Simulation summary

| crystal | space group | functional | bulk modulus K [GPa] | experiment |
|---|---|---|---|---|
| Sc2C | P-3m1 | r2SCAN+D4 | 84 | - |
| cubic SrTiO3 | Pm-3m | r²SCAN | 190 | bulk modulus = 174.1 GPa (perovskite, cubic, 298 K, adiabatic, from single-crystal elastic constants, ultrasonic pulse) |